Simulation summary

With r2SCAN molecular dynamics, we obtain for the recoil ejection of OH from the surface of hydroxylated wurtzite ZnO(0001), with 5.6 bridging OH per nm² (OH with 3 O-Zn bonds to the surface given 4.499 eV of translational energy straight out along the normal, its O starting 0.96 Å under the highest atom, single run in a 1.08 nm² cell at 0 K) a kinetic energy of OH along the surface normal at t = 7.74 fs of 3.80 eV, a kinetic energy of OH along the surface normal at t = 16.45 fs of 2.68 eV, a kinetic energy of OH along the surface normal at t = 25.45 fs of 1.91 eV, a kinetic energy of OH along the surface normal at t = 37.45 fs of 1.32 eV and a kinetic energy of OH along the surface normal at t = 50.95 fs of 1.02 eV.

Calculations on the reaction O-H* + Si2Cl6 → O-SiCl3* + SiHCl3 (first ligand exchange; SiCl3 = trichlorosilyl) on amorphous SiO<sub>2</sub> with 4.1 × 10¹⁴ OH groups/cm² (simulation box cross-sectional area: 1.45 nm2) with HSE06-D3(BJ)//r2SCAN+rVV10 with a ωB97M-V cluster correction (remark: r2SCAN+rVV10 missed its lab check on barriers; a lower path may exist; one patch of a glass that a learned potential made) yield an energy barrier relative to the adsorbed reactants of 1.68 eV, a relative energy of the TS (separated reactants = 0) of 0.79 eV, a reverse energy barrier from the product state before desorption of 3.16 eV and an overall barrier height including desorption, max(E<sub>j</sub> − E<sub>i</sub>) over all states i and later states j of 1.68 eV.

With RPBE on rescaled r2SCAN geometries, we obtain for an isolated 1.06 nm thick (110) slab of OsAl [Pm-3m, #221] (5 atomic layers thick, [1-10] transport direction, T = 300 K) (remark: not checked against measurements) a Sharvin conductance per width G<sub>Sh</sub>/W at a Fermi-level offset of -0.2 eV of 12.8 G₀/nm, a Sharvin conductance per width G<sub>Sh</sub>/W at a Fermi-level offset of -0.1 eV of 13.1 G₀/nm, a Sharvin conductance per width G<sub>Sh</sub>/W at a Fermi-level offset of +0.1 eV of 11.5 G₀/nm and a Sharvin conductance per width G<sub>Sh</sub>/W at a Fermi-level offset of +0.2 eV of 11.0 G₀/nm.

Calculations on Mg on Hf's site next to Si on Hf's site in HfO2 [Pca21] (charge -3, spin 1/2, about C1 symmetry, nucleus: Mg with 6 O at 2.11 to 2.27 Å, part of the defect, 3.19 Å from the atom with the most spin) with DD-PBE0 on HSE06 geometries (remark: the electron may be partly the host's own; the isotropic part lacks core polarization) yield a ²⁵Mg isotropic hyperfine coupling constant of -1.51 MHz and a b(²⁵Mg) = (A∥ − a)/2 of -0.16 MHz.